GGA-PBEsol run on Hf2CN4 [No. 164], +2% uniaxial strain along [0001] finished: energy relative to the unstrained cell = 3.952 meV/atom, uniaxial stress, positive in tension = 5.382 GPa
GGA-PBEsol run on SrCa2As2 [No. 164], -2.4% biaxial strain in the (0001) plane finished: energy relative to the unstrained cell = 7.876 meV/atom, mean in-plane stress, positive in tension = -1.806 GPa
r²SCAN run on SrCaO4 [No. 5], +3% biaxial strain in the (001) plane finished: energy relative to the unstrained cell = 10.29 meV/atom, mean in-plane stress, positive in tension = 3.993 GPa
MACE-MPA-0 (machine-learned potential) run on TiP-type ZrAs [P63/mmc], +3.6% shear strain between [11-20] and [0001] finished: energy relative to the unstrained cell = 9.634 meV/atom, shear stress = 4.179 GPa
WC run on YTlSSe [No. 187], -3.6% uniaxial strain along [0001], other dimensions held finished: energy relative to the unstrained cell = 10.04 meV/atom, uniaxial stress, positive in tension = -3.427 GPa
GGA-PBEsol run on BeZnS2 [R3m], +1.6% biaxial strain in the (0001) plane finished: energy relative to the unstrained cell = 4.098 meV/atom, mean in-plane stress, positive in tension = 2.705 GPa
SevenNet-l3i5 (machine-learned potential) run on MoPd4 [I4/m], +3% biaxial strain in the (001) plane finished: energy relative to the unstrained cell = 7.283 meV/atom, mean in-plane stress, positive in tension = 2.328 GPa
PET-OMat-S (machine-learned potential) run on Pb6S3SeTe2 [No. 12], +3.6% shear strain between [010] and [100] finished: energy relative to the unstrained cell = 4.901 meV/atom, shear stress = 1.466 GPa
GGA-PBEsol run on MgLiCuSnS4 [No. 82], +1% biaxial strain in the (001) plane finished: energy relative to the unstrained cell = 0.731 meV/atom, mean in-plane stress, positive in tension = 0.555 GPa
r2SCAN-L run on ZrPtGe [No. 216], -3% biaxial strain in the (001) plane finished: energy relative to the unstrained cell = 20.61 meV/atom, mean in-plane stress, positive in tension = -5.675 GPa
MEAM (force field) run on B19 TiPt [Pmma], +4.5% uniaxial strain along [001], other dimensions held finished: energy relative to the unstrained cell = 31.14 meV/atom, uniaxial stress, positive in tension = 13.28 GPa
r²SCAN run on NiAs-type MgSe, +1.5% biaxial strain in the (0001) plane, other dimensions held finished: energy relative to the unstrained cell = 4.632 meV/atom, mean in-plane stress, positive in tension = 2.387 GPa
GGA-PBEsol run on zinc blende BeTe, +1.2% biaxial strain in the (110) plane finished: energy relative to the unstrained cell = 2.391 meV/atom, mean in-plane stress, positive in tension = 1.598 GPa
r²SCAN run on rock salt CdS [No. 225], +2% biaxial strain in the (001) plane, other dimensions held finished: energy relative to the unstrained cell = 8.068 meV/atom, mean in-plane stress, positive in tension = 3.377 GPa
SevenNet-l3i5+D3(BJ) (machine-learned potential) run on InSbF6 [No. 12], +1.5% shear strain between [100] and [010] (remark: doubtful: the cells may differ in a second way, such as a distortion that only some of them made, so their differences needn't come from the stated change) finished: energy relative to the unstrained cell = -1.606 meV/atom
r²SCAN run on Hg5Se4Te [No. 160], -2.4% uniaxial strain along [0001] finished: energy relative to the unstrained cell = 2.962 meV/atom, uniaxial stress, positive in tension = -1.265 GPa
rev-vdW-DF2 run on WSSe [No. 164], -2.4% biaxial strain in the (0001) plane, other dimensions held finished: energy relative to the unstrained cell = 20.13 meV/atom, mean in-plane stress, positive in tension = -6.946 GPa
PET-OMAD-S (machine-learned potential) run on ScZrW4 [No. 216], -2.25% biaxial strain in the (111) plane, other dimensions held finished: energy relative to the unstrained cell = 26.82 meV/atom, mean in-plane stress, positive in tension = -11.10 GPa
MACE-MPA-0 (machine-learned potential) run on LaPdGe2Si [I4mm], +1% biaxial strain in the (100) plane finished: energy relative to the unstrained cell = 1.751 meV/atom, mean in-plane stress, positive in tension = 1.371 GPa
LDA run on tetragonal perovskite KNbO3, -1.5% uniaxial strain along [001] (remark: doubtful) finished: energy relative to the unstrained cell = 2.272 meV/atom, uniaxial stress, positive in tension = -2.824 GPa
GGA-PBEsol run on δ-TaNO, +0.75% biaxial strain in the (001) plane finished: energy relative to the unstrained cell = 1.705 meV/atom, mean in-plane stress, positive in tension = 2.817 GPa
CHGNet 0.3.0 (machine-learned potential) run on D022 TaPd3 [I4/mmm], +3% biaxial strain in the (001) plane, other dimensions held finished: energy relative to the unstrained cell = 33.93 meV/atom, mean in-plane stress, positive in tension = 10.91 GPa
PET-MAD-S 1.6 (machine-learned potential) run on Mg2STe [No. 160], +3% biaxial strain in the (0001) plane finished: energy relative to the unstrained cell = 12.38 meV/atom, mean in-plane stress, positive in tension = 2.229 GPa
SevenNet-0 (machine-learned potential) run on SrIr2O6 [No. 162], +3.6% shear strain between [11-20] and [1-100] finished: energy relative to the unstrained cell = 1.294 meV/atom, shear stress = 0.806 GPa